Calculated properties

r²SCAN gives an O atom (bonded to 2 In and 1 Ga; to 3 In and 1 Ga without the defect; 2.78 Å from the defect) at interstitial H (charge -1; as a hydroxyl; nearest metals Ga at 2.4 Å, In at 2.4 Å, In at 2.7 Å, Ga at 2.9 Å and In at 2.9 Å) in amorphous In-Ga-Zn-O (In:Ga:Zn = 5:1:3) (remark: such values missed their lab check; a learned potential made the glass; the structure isn't a minimum in HSE06; metals trap two of the electrons, and in HSE06 such forms are almost never as stable as charge +1; includes a lasting rearrangement of the glass) a ¹⁷O quadrupole coupling C_Q (eQV_zz/h) of 5.22 MHz and an EFG tensor asymmetry of 0.30. optB88-vdW//rev-vdW-DF2 predicts that the reaction NH3* + I* → NH2* + HI* on Ir(111) (remark: not checked against measurements) has a reaction energy for separately adsorbed reactants and products of 2.05 eV.